CoLaC$_2$ (Cc) by r²SCAN → atomic volume 13.5 Å³/atom
LaZnSi (I-4m2), neutral La vacancy (next to 8 Si and 4 Zn), 30-atom cell by r²SCAN → density of states within about 0.4 eV of the Fermi energy 0.496 states/eV per atom